hydroxylated wz-ZnO(0001) (5.6 μ-OH nm⁻²), O atom (in HOZn; bonded to H and Zn, and to Zn of the surface) of the adsorbed product of the step O-ZnEt* + OH → O-Zn(OH)* + Et (earlier: ZnEt2 binds at O-H and loses Et as C2H6), surface coverage 0.92 nm⁻² by PBEsol ΔSCF on r²SCAN+rVV10 geometries (remark: not checked against measurements; the slab has an unscreened polarization field; the product may have lower forms) => O 1s CLS relative to O coordinated to 2 H in an isolated H$_{2}$O molecule -5.09 eV
Ni2Al3 [P-3m1], D513 structure, in shear on (10-11) along [-12-10], other stresses relaxed by r2SCAN (remark: the indices depend on the axes' setting, which may be turned 180° about c from the usual one) => relative change in shear-plane spacing at 21% shear strain 0.6 %, relative change in shear-plane spacing at 24.5% shear strain 1.0 %, relative change in shear-plane spacing at 28% shear strain 1.8 %, relative change in shear-plane spacing at 29.8% shear strain 2.3 %, relative change in shear-plane spacing at 31.5% shear strain 3.2 %
densified a-SiO$_{2}$, reaction Si-O + H2 → Si-H + H-O of one molecule with one Si-O bond, a single typical 1.62 Å bond between the attacked Si (bound to 4 O) and the leaving O (bound to 2 Si, bond angle 137°) by r²SCAN on r²SCAN+rVV10 geometries (remark: not checked against measurements; the glass is a bond-switching model) => energy of the molecular precursor state relative to the gas-phase molecule plus the empty glass 0.51 eV
SiO$_{2}$/GaN structure with polar interfaces, Si atom (bonded to 3 O at 1.60 to 1.66 Å and 1 N at 1.78 Å; 2.4 Å from the defect's centre; 1.1 Å into the amorphous SiO2 from the interface at the N face (000-1) of GaN) at an O vacancy (charge +2; 1.3 Å into the amorphous SiO2 from the interface at the N face (000-1) of GaN) in a stack by HSE06 ΔSCF (remark: atoms' shifts narrowly missed their lab check; one small model of the interface; includes a wider rearrangement of the stack; the frozen core made Si's shifts 12% too large in test molecules) => Si 2p binding energy shift with respect to the same atom without the defect 1.83 eV
4H-SiC [P63mc], As on Si's site next to P on C's site, on the hexagonal site of C and the quasi-cubic site of Si, net spin 1 μB at charge +1 and 0 μB at charge 0 by r2SCAN (remark: one charge is never the lowest (negative U); the same atoms are lower as another defect; such values missed their lab check) => Franck–Condon relaxation energy in charge state +1 after a vertical transition from charge state 0 0.64 eV, mean number of phonons emitted (Huang–Rhys factor) on relaxing in charge state +1 from the charge 0 geometry 19, effective vibrational energy ħΩ of the charge +1 state along the +1/0 configuration coordinate 30 meV, Franck–Condon relaxation energy in charge state 0 after a vertical transition from charge state +1 0.49 eV, mean number of phonons emitted (Huang–Rhys factor) on relaxing in charge state 0 from the charge +1 geometry 13, effective vibrational energy ħΩ of the charge 0 state along the +1/0 configuration coordinate 32 meV
bare α-Al2O3(0001), ligand transfer O* + TiF4 → O-TiF3* + F*, which hands F to a top Al atom (originally bonded to 3 O), 1.37 nm² cell by ωB97M-V//r²SCAN+rVV10 (remark: not checked against measurements; a higher saddle may lie on the way) => ΔE‡ relative to the adsorbed state 0.12 eV, E$_{TS}$ relative to the separated reactants -4.21 eV, reverse barrier 0.16 eV
α-AlF3(01-12) with one added AlF3 unit, reaction Al* + 3 F* + 2 CH3CN(g) → AlF3(CH3CN)2(g) at the added Al atom (originally bonded to 5 F), 1.92 nm² cell by HSE06-D3(BJ)//r²SCAN+rVV10 (remark: not checked against measurements) => energy change of the overall reaction per etched atom 1.35 eV
layer-doped Pca21 ZrO$_{2}$ (Al cation fraction 6.25%, adjacent cation planes parallel to the ab plane filled in succession, charge compensated by vacancies on 1.56% of the O sublattice), fully relaxed (zero stress), Zr$_{30}$Al$_{2}$O$_{63}$ supercell, single ferroelectric domain, Voigt axes 1 ∥ long lattice vector and 3 ∥ P counted from fluorite by r2SCAN (remark: not checked against measurements) => elastic constant C$_{44}$ 71 GPa, elastic constant C$_{55}$ 57 GPa, elastic constant C$_{66}$ 104 GPa
RuCl₂(CO)₃ + SiF₂ → Ru(SiClF₂)Cl(CO)₃ (insertion, gas phase) by PW6B95-D3(BJ)//ωB97X-D3(BJ) (ωB97X-V for some structures) (remark: the same calculation in ωB97M-V missed its lab check on activation energies; part of the path wasn't followed, so the barrier may be higher) => enthalpy of the singlet transition state for step 2 of 2 relative to the separated reactants at 298 K -223.5 kJ/mol
pristine Si(001)(2×1), band of the Si-H stretch of SiH bonded to C and two Si (one mode per cell) at the reacting site after the step SiH4(g) → SiH3* + H* (at the two atoms of one dimer (bare Si and bare C)), lateral cell size 2.4 nm² by r²SCAN+rVV10 (remark: not checked against measurements; the structure has an imaginary mode, so may not be a minimum; the product may have lower forms) => absolute IR intensity A per cell (E-field perpendicular to the surface) 9.5 km/mol
bare Cu$_{2}$O(111) slab, etch step *Cu + *OH + HBr(g) → *Cu-Br + H2O(g) (HBr turning OH into H2O; once the site has reacted with 1 HBr), periodic slab with a lateral area of 1.24 nm² by HSE06-D3(BJ)//r²SCAN+rVV10 (remark: the saddle covers only a later part of the step; the surface is metastable, as it has a lower form) => calculated E$_{gap}$ (thin slab, incl. surface states, TS) 2.02 eV
SiH$_{3}$OC(CH$_{3}$)(CHC(CH$_{3}$)(O))* → SiH$_{3}$* + acac* on Pt(111), acac: acetylacetonate by harmonic transition-state theory on optB88-vdW//rev-vdW-DF2 (remark: the same calculation in rev-vdW-DF2 missed its lab check on barriers; a lower, chelated state may have been missed; the path may rise further; it probably has a faster way to split; only an estimate, as no saddle converged; further bonds break past the saddle) => log10 of the rate constant of the forward reaction in s⁻¹ at 200 °C 12.4, log10 of the rate constant of the forward reaction in s⁻¹ at 300 °C 12.4, log10 of the rate constant of the forward reaction in s⁻¹ at 400 °C 12.4
glassy InGaZnO$_{4}$, reaction Zn-O + H2S → Zn-SH + H-O of one molecule with one Zn-O bond, zinc–oxygen bond of 1.92 Å taken as representative, attacked zinc with 4 O neighbours, leaving oxygen bonded to 1 Ga, 1 Zn and 1 In at 110° and 113° to the bond by r²SCAN+rVV10 (remark: a learned potential made the glass; other bonds change too) => zero-point vibrational energy correction for the pre-reactive complex with respect to the separated molecule and glass 0.16 eV, zero-point energy correction to the transition-state energy relative to the free gas and the empty glass 0.08 eV, ΔZPE of reaction (vs. free molecule + bare glass) 0.19 eV
zero-bias junction of FE Hf$_{0.5}$Zr$_{0.5}$O$_{2}$(001) (Pca2_1) with Ti-terminated TiN(111) on both sides, 8 cation planes thick, ordered alloy, rock-salt TiN strained to fit the film, abrupt single-domain model, polarization counted from cubic fluorite, with Sc in place of all the outermost cations and 1/2 O removed for each outermost cation at its top interface, polarized toward the top interface by LDA on r²SCAN+rVV10 geometries (remark: not checked against measurements; a band edge may be pinned at the Fermi level; electrons in the film probably pin an interface's barrier; the film became distorted at an interface; the reference film became distorted at an interface) => ΔΦ$_{Bn}$ (top interface, vs. stoichiometric interface) -0.01 eV
interstitial O near the interface of SiO2 on the polar faces of Al0.25Ga0.75N, 2.4 Å into the Al0.25Ga0.75N from interface 2, the N face, (000-1), of Al0.25Ga0.75N against SiO2, bonded to 2 Al + 2 Ga at charge +2, bonded to 2 Al + 1 Ga at charge -2 by r2SCAN (remark: one site in one model; includes a wider rearrangement of the stack; the defect moves or rebonds away from this site; its depth differs with its charge; the same calculation in HSE06 missed its lab check) => spacing of the (q/q−1) and (q+1/q) charge transition levels, U_eff = ε(q/q−1) − ε(q+1/q), at q = +1 -0.24 eV, spacing of the (q/q−1) and (q+1/q) charge transition levels, U_eff = ε(q/q−1) − ε(q+1/q), at q = 0 1.28 eV
substrate-free ZrO$_{2}$ film 6 cation layers thick, cut parallel to the (001) plane of the monoclinic P21/c crystal, 1 Ge_Zr in a bare 2×1 cell of 54 Å², dopants in the first subsurface cation layer by one-shot HSE06 on r²SCAN+rVV10 orbitals and geometries (remark: not checked against measurements) => Ge dissolution energy from rutile-phase GeO$_{2}$, with monoclinic ZrO$_{2}$ as by-product 0.300 eV per Ge